DFT results

compound, space group, system, method, remark, result, expt.
silver(II) fluoride (AgF2), -, isolated sheet, DFT-PBE, doubtful, lattice constant a 4.084 Å; height between the outermost atoms 1.778 Å, -
Li2SnWO6, P4/m, -, DFT-PBEsol, -, lattice constant a 5.375 Å; lattice constant c 3.889 Å; density 6.094 g/cm³; mean distance to the nearest neighbour 2.002 Å; shortest distance from W to its first shell of neighbours 1.894 Å; longest distance from W to its first shell of neighbours 1.945 Å, -
ordered In0.5Ga0.5AlO3, "R3, #146", "biaxial ε_∥ = -1.5%, (0001) plane", DFT-PBEsol, -, lattice constant a 4.933 Å; lattice constant c 13.71 Å; density 5.769 g/cm³; mean distance to the nearest neighbour 1.896 Å; shortest distance from O to its first shell of neighbours 1.852 Å; longest distance from O to its first shell of neighbours 2.123 Å, -
Ru2IrNi, "P2/m, #10", 5 GPa, DFT-PBEsol, -, lattice constant a 4.493 Å; lattice constant b 2.641 Å; lattice constant c 4.540 Å; density 14.77 g/cm³; mean distance to the nearest neighbour 2.606 Å; shortest distance from Ni to its first shell of neighbours 2.606 Å, -
B2Nb2SO7, "Cm, #8", "biaxial ε_∥ = -3%, (010) plane", DFT-PBEsol, -, lattice constant a 8.364 Å; lattice constant b 6.333 Å; lattice constant c 5.434 Å; density 5.110 g/cm³; mean distance to the nearest neighbour 1.580 Å; shortest distance from S to its first shell of neighbours 1.844 Å, -
LiCoMnO4, "Imma, #74", -, PBE+U, -, lattice constant a 5.745 Å; lattice constant b 5.794 Å; lattice constant c 8.089 Å, -
lead iron tantalate (Pb2FeTaO6), "Fm-3m, #225", -, PBE+U, -, lattice constant a 8.070 Å, -
BaCaRuO4, "I4mm, #107", "biaxial ε_∥ = -3%, (001) plane", DFT-PBEsol, -, lattice constant a 3.743 Å; lattice constant c 13.02 Å; density 6.238 g/cm³; mean distance to the nearest neighbour 2.113 Å; shortest distance from Ru to its first shell of neighbours 1.874 Å; longest distance from Ru to its first shell of neighbours 2.179 Å, -
Y3In4AlN8, C222, +3% uniaxial strain along [100], DFT-PBEsol, -, lattice constant a 6.838 Å; lattice constant b 9.107 Å; lattice constant c 6.659 Å; density 6.927 g/cm³; mean distance to the nearest neighbour 2.227 Å; shortest distance from Al to its first shell of neighbours 2.066 Å, -
ErNi6Ge4Si2, "P6/mmm, #191", -, DFT-PBE, -, lattice constant a 5.094 Å; lattice constant c 7.805 Å, -
30R-ZnS, R3m, started as R3m (form 1), DFT-PBEsol, -, lattice constant a 3.789 Å; lattice constant c 92.88 Å; density 4.204 g/cm³; mean distance to the nearest neighbour 2.320 Å; shortest distance from Zn to another atom 2.319 Å, ZnS (phase not stated): density 4.079 g/cm³ (300 K)
lutetium niobate (LuNbO4), "P-4m2, #115", 2.5 GPa, DFT-r2SCAN, -, lattice constant a 3.539 Å; lattice constant c 5.302 Å; density 8.297 g/cm³; mean distance to the nearest neighbour 2.069 Å; shortest distance from O to its first shell of neighbours 2.004 Å; longest distance from O to its first shell of neighbours 2.556 Å, -